According to DFT (PBEsol), Ba3Ca in Fm-3m has a ΔE_f of 0.02 eV atom⁻¹.